Computed values

Calculations on RuCp2 adsorbed on α-cristobalite SiO2(101) with 4.9 Si-H per nm² (molecular adsorption, coverage 0.61 nm⁻²) with r2SCAN+rVV10 (remark: not checked against measurements) yield an adsorption energy E_ads (negative = exothermic) of -0.46 eV.

Calculations on the O₃/amorphous HfO₂ adsorption system with a bare substrate (molecular adsorption, coverage 0.84 nm⁻²) with rev-vdW-DF2//r2SCAN+rVV10 (remark: not checked against measurements; one small patch, and a learned potential made the glass) yield an adsorption energy E_ads (negative = exothermic) of -1.28 eV.

With optB88-vdW//rev-vdW-DF2, we obtain for Cl* on Ni/Si-terminated NiSi(111) with 1.7 CH₂CHCH₂* per nm² (surface cell area 1.16 nm²) (remark: the same calculation in rev-vdW-DF2 missed its lab check on clean surfaces) an E_ads (negative if bound) of -3.90 eV and a change in adsorption energy relative to the clean surface (positive = weaker binding) of -0.08 eV.

With r2SCAN+rVV10//rev-vdW-DF2, we obtain for AlH3(N(CH3)3) adsorbed on Al-terminated Al3Ta(110) precovered with 17.2 Al per nm² (surface cell area 1.4 nm²) (remark: the same calculation in rev-vdW-DF2 missed its lab check on clean surfaces) an E_ads (negative if bound) of -1.03 eV and a change in adsorption energy relative to the clean surface (positive = weaker binding) of 0.80 eV.

With rev-vdW-DF2, we obtain for CH₃OH adsorbed on the (211) face of rhodium already covered with 1.7 cyclopentadienyl ligands per square nanometer (surface cell area 1.78 nm²) (remark: this method missed its lab check on clean surfaces; the search may have missed a lower arrangement of the layer) an E_ads (negative if bound) of -0.71 eV.

With optB88-vdW//rev-vdW-DF2, we obtain for SiCl₄/O-covered δ-Ni₂Si(100) (b < a < c, Ni-terminated, 7.6 O/nm²) (surface cell area 1.05 nm²) (remark: the same calculation in rev-vdW-DF2 missed its lab check on clean surfaces; the surface itself rearranges; the layer rearranges into a lower form than its reference; may include a further rebuilding of the surface) an E_ads (negative if bound) of -0.79 eV and a change in adsorption energy relative to the clean surface (positive = weaker binding) of 0.19 eV.

With r2SCAN+rVV10, we obtain for CO adsorbate on a GaN(101̄0) slab whose top Ga each carry one F and whose top N each carry one H (molecular adsorption, coverage 1.01 nm⁻²) (remark: not checked against measurements) an adsorption energy E_ads (negative = exothermic) of -0.29 eV.

Calculations on NH2 adsorbed on GaAs(100)-(2×2), ending in As dimers with one H each (coverage 0.78 per nm², intact) with r2SCAN+rVV10 (remark: not checked against measurements; a self-trapped state could be lower; the gap nearly closes, so it's sensitive to the cell and method; at best metastable, as a reacted form is lower in r2SCAN+rVV10) yield an adsorption energy E_ads (negative = exothermic) of -1.06 eV.

With RPBE-D3//r2SCAN+rVV10, we obtain for SiMe2(NMe2)2 adsorbed on bare In0.5Ga0.5As(110) (coverage 0.69 per nm², intact) (remark: the same calculation in r2SCAN+rVV10 missed its lab check; the alloy is an ordered stand-in) an adsorption energy E_ads (negative = exothermic) of -0.92 eV.

Calculations on ZnEt2 adsorbed on β-Si3N4(0001) with 6.0 Cl and 6.0 NH per nm² (molecular adsorption, coverage 0.67 nm⁻²) with ωB97M-V//r2SCAN+rVV10 (remark: not checked against measurements; at best metastable, as a reacted form is lower in r2SCAN+rVV10) yield an adsorption energy E_ads (negative = exothermic) of -0.47 eV.

Calculations on adsorbed N(CH₃)₃ on Al-terminated NiAl(100) with rev-vdW-DF2 (remark: this method missed its lab check) yield an E_ads (negative if bound) of -1.19 eV and an energy of formation from CH₄(g), NH₃(g) and H₂(g) of 1.43 eV.

With rev-vdW-DF2, we obtain for CH₃OH adsorbed on Ru(0001) precovered with 1.9 chd per nm² (1.59 nm² cell, chd: 1,3-cyclohexadiene) (remark: this method missed its lab check on clean surfaces) an E_ads (negative if bound) of -0.67 eV.

Calculations on Me3Si-N(CH3)2 on the bare GaSb(110) surface (molecular adsorption, coverage 0.63 nm⁻²) with rev-vdW-DF2//r2SCAN+rVV10 (remark: the same calculation in r2SCAN+rVV10 missed its lab check) yield an adsorption energy E_ads (negative = exothermic) of -0.77 eV.

Calculations on SiHCl₃* on Si-terminated tetragonal MoSi₂(112) with I* preadsorbed at 5.6 nm⁻² (surface cell area 1.24 nm²) with rev-vdW-DF2 (remark: this method missed its lab check on clean surfaces; the surface itself rearranges; the search may have missed a lower arrangement of the layer) yield an E_ads (negative if bound) of -0.37 eV and a change in adsorption energy relative to the clean surface (positive = weaker binding) of 0.03 eV.

With r2SCAN+rVV10//rev-vdW-DF2, we obtain for BH3 adsorbed on Mo(321) precovered with 16.2 B per nm² (1.11 nm² cell) (remark: the same calculation in rev-vdW-DF2 missed its lab check on clean surfaces; the search may have missed a lower arrangement of the layer) an E_ads (negative if bound) of -2.85 eV and a change in adsorption energy relative to the clean surface (positive = weaker binding) of 0.27 eV.

With RPBE-D3//r2SCAN+rVV10, we obtain for OH adsorbed on a clean 4H-SiC (112̄0) slab (molecular adsorption, coverage 0.93 nm⁻²) (remark: the same calculation in r2SCAN+rVV10 missed its lab check) an adsorption energy E_ads (negative = exothermic) of -4.09 eV.

With rev-vdW-DF2, we obtain for WCl₅ at Si-terminated WSi₂(112) (tetragonal polymorph) precovered by 3.2 N(CH₃)₂ per nm² (surface cell area 1.24 nm²) (remark: this method missed its lab check on clean surfaces) an E_ads (negative if bound) of -1.96 eV and a change in adsorption energy relative to the clean surface (positive = weaker binding) of 0.94 eV.

With r2SCAN+rVV10//rev-vdW-DF2, we obtain for SiH₄ adsorbed on the Si-terminated (111) face of C54-type TiSi₂ after preadsorption of 6.6 I atoms per nm² (surface cell area 1.36 nm²) (remark: the same calculation in rev-vdW-DF2 missed its lab check on clean surfaces; the surface itself rearranges; an adsorbed state may be short-lived) an E_ads (negative if bound) of -0.20 eV.

With HSE06-D3//r2SCAN+rVV10, we obtain for EtOH adsorbed on fluorinated MgO(111), with 13.1 bridging F per nm² (molecular adsorption, coverage 1.09 nm⁻²) (remark: not checked against measurements) an adsorption energy E_ads (negative = exothermic) of -0.31 eV.

With ωB97M-V//r2SCAN+rVV10, we obtain for HNMe2 adsorbed on bare amorphous Al2O3 (molecular adsorption, coverage 0.90 nm⁻²) (remark: not checked against measurements; one small patch, and a learned potential made the glass) an adsorption energy E_ads (negative = exothermic) of -1.88 eV.

With RPBE//rev-vdW-DF2, we obtain for H2O adsorbed on Ir(211) precovered with 1.6 (EtCp) per nm² (1.82 nm² cell) (remark: the same calculation in rev-vdW-DF2 missed its lab check on clean surfaces) an E_ads (negative if bound) of -0.16 eV.

Calculations on AlH3(N(CH3)3) adsorbed on Al-terminated θ-CuAl2(001) precovered with 2.2 Me-amd per nm² (1.83 nm² cell, Me-amd: N,N'-dimethylacetamidinate) with optB88-vdW//rev-vdW-DF2 (remark: the same calculation in rev-vdW-DF2 missed its lab check on clean surfaces; the layer has a lower arrangement that the search missed) yield an E_ads (negative if bound) of -1.25 eV.

With r2SCAN+rVV10, we obtain for PH₃ on fluorine-treated hexagonal La₂O₃(0001), F density 15.0 nm⁻² (molecular adsorption, coverage 0.83 nm⁻²) (remark: not checked against measurements; one of several forms of this termination; the surface is metastable, as it has a lower form) an adsorption energy E_ads (negative = exothermic) of -0.46 eV.

Calculations on iPrOH adsorbed on fluorinated monoclinic ZrO2(-111), with 18.0 F per nm² (molecular adsorption, coverage 0.75 nm⁻²) with r2SCAN+rVV10 (remark: not checked against measurements; the surface is metastable, as it has a lower form; a bond of the surface opens) yield an adsorption energy E_ads (negative = exothermic) of -1.46 eV.

Calculations on Si3H8 adsorbed on Si-terminated CoSi2(111) precovered with 9.0 Cl per nm² (1.12 nm² cell) with rev-vdW-DF2 (remark: this method missed its lab check on clean surfaces; the surface itself rearranges; may include a further rebuilding of the surface) yield an E_ads (negative if bound) of -0.37 eV and a change in adsorption energy relative to the clean surface (positive = weaker binding) of 0.15 eV.

Calculations on SiH4 adsorbed on Si-terminated IrSi(011) (axes b < a < c) precovered with 8.9 Cl per nm² (1.57 nm² cell) with optB88-vdW//rev-vdW-DF2 (remark: the same calculation in rev-vdW-DF2 missed its lab check on clean surfaces) yield an E_ads (negative if bound) of -0.27 eV.

With optB88-vdW//rev-vdW-DF2, we obtain for cyclo[CH(SiI₃)CHCHCHCH]/Mo₅Si₃(110) adsorption system (Si-terminated surface) (remark: the same calculation in rev-vdW-DF2 missed its lab check; some starts fell apart, so it may be short-lived) an E_ads (negative if bound) of -1.89 eV and a formation energy (gas-phase reference states: HI, SiH₄, CH₄, H₂) of 1.82 eV.

Calculations on Si(OEt)4 adsorbed on Si0.5Ge0.5(100), with OH on each dimer's Si and H on its Ge, on alternate sides of the row (molecular adsorption, coverage 0.82 nm⁻²) with ωB97M-V//r2SCAN+rVV10 (remark: not checked against measurements; one random arrangement of the alloy) yield an adsorption energy E_ads (negative = exothermic) of -1.09 eV.

With rev-vdW-DF2, we obtain for ZrF₃* on Si-terminated ZrSi₂(021) (c < a < b) (remark: this method missed its lab check) an E_ads (negative if bound) of -3.04 eV and a formation energy relative to Zr(s), HF(g) and H₂(g) of -6.29 eV.

Calculations on AlH2(Me-amd) adsorbed on Al-terminated Ni2Al3(10-11) (Me-amd: N,N'-dimethylacetamidinate) with optB88-vdW//rev-vdW-DF2 (remark: the same calculation in rev-vdW-DF2 missed its lab check) yield an E_ads (negative if bound) of -3.01 eV and a formation energy ΔE_f with respect to solid aluminum and gaseous CH₄, NH₃ and H₂ of 0.83 eV.

With RPBE//rev-vdW-DF2, we obtain for Co(acac)2 adsorbed on Co/Si-terminated CoSi(100) precovered with 1.9 acac per nm² (1.56 nm² cell, acac: acetylacetonate) (remark: the same calculation in rev-vdW-DF2 missed its lab check on clean surfaces) an E_ads (negative if bound) of 0.42 eV.

Calculations on AlCl₃ adsorbed on (111)-oriented, Al/Sc-terminated Al₃Sc after prior adsorption of 8.6 Cl atoms per nm² (surface cell area 1.16 nm²) with r2SCAN+rVV10//rev-vdW-DF2 (remark: the same calculation in rev-vdW-DF2 missed its lab check on clean surfaces; an adsorbed state may be short-lived) yield an E_ads (negative if bound) of -0.38 eV.